First-principles data

hexagonal RuIr₃ (0001) (space group P6₃/mmc) (10.9 Å film) was studied in SG4 (remark: doubtful: it includes the strain energy of another functional's geometry), where its surface energy equals 2.82 J/m².

Within optB88-vdW, tetragonal TiTaWAl (110) (space group P4mm) (6.9 Å film) (remark: doubtful: it includes the strain energy of another functional's geometry) is found to have a surface energy of 2.40 J/m².